Calculated properties

Si, Se_Si–Pt_Si complex, charge 0, spin 1, about C3v symmetry, nucleus: Si with 4 Si at 2.36 Å, 3.81 Å from the atom with the most spin, mean of 6 alike by DD-PBE0 on HSE06 geometries (remark: the ground state is unsure; sensitive to the k-mesh; rough, as it's sensitive to the k-mesh; the isotropic part lacks core polarization) -> isotropic ²⁹Si hyperfine coupling a -19.4 MHz, axial ²⁹Si hyperfine coupling b (A∥ = a + 2b) -1.83 MHz
4H-SiC, Mg_Si–C_Si complex, 4H polytype, charge 0, spin 1, on the hexagonal site of Si and the quasi-cubic site of Si, about C1 symmetry, nucleus: Si with 4 C at 1.85 to 1.88 Å, 1.85 Å from the atom with the most spin by PBEsol on HSE06 geometries (remark: the ground state is unsure; the isotropic part lacks core polarization) -> isotropic ²⁹Si hyperfine coupling a 18.8 MHz, axial ²⁹Si hyperfine coupling b (A∥ = a + 2b) 0.21 MHz
β-Si3N4, Hg_Si, charge -1, spin 1/2, about Cs symmetry, nucleus: Si with 4 N at 1.66 to 1.75 Å, 4.17 Å from the atom with the most spin, mean of 2 alike by DD-PBE0 on HSE06 geometries (remark: the isotropic part lacks core polarization) -> isotropic ²⁹Si hyperfine coupling a 2.76 MHz, axial ²⁹Si hyperfine coupling b (A∥ = a + 2b) -0.61 MHz